First-principles data

Within HISS, Ag_Mg (next to 6 Mg and 8 Sc) in Mg5Sc6Al (space group Cmmm, orthorhombic) (1 in 15) is found to have a density of states within about 0.4 eV of the Fermi level of 0.632 states/eV per atom.

Within BEEF-vdW, the (100) facet of Mg7Sn (space group I4/mmm, tetragonal) (4.5 Å film) (remark: doubtful: it includes the strain energy of another functional's geometry) is found to have a surface energy of 0.76 J/m2.

Within DFT (PBEsol), the (100) facet of AgCd2GaS4 (space group I-42m, tetragonal) (14.4 Å film) is found to have an ionization potential of 6.28 eV.

Neutral V_Pd (4-fold site) in RbPd2F5 (space group Imma, orthorhombic) (32-atom cell) was studied in r2SCAN+SOC, where its density of states within about 0.4 eV of the Fermi level equals 0.253 states/eV per atom.